First-principles data

compound & space group & system & functional & result \\
\hline
NiPtO4 & No. 164 & -1% [0001] uniaxial strain & r2SCAN+rVV10 & unit-cell edge length a 2.965 Å; length of lattice vector c 24.89 Å; ρ_calc 8.351 g cm⁻³; mean nearest-neighbour (NN) spacing 1.958 Å; shortest Pt nearest-neighbour distance 2.000 Å; distance from Pt to its farthest first-shell neighbor 2.001 Å \\
Ru2Al3 & No. 139 & under an applied pressure of 5 GPa & DFT-r2SCAN & unit-cell edge length a 3.055 Å; length of lattice vector c 14.13 Å; ρ_calc 7.129 g cm⁻³; mean nearest-neighbour (NN) spacing 2.523 Å; shortest Ru nearest-neighbour distance 2.496 Å; distance from Ru to its farthest first-shell neighbor 3.055 Å \\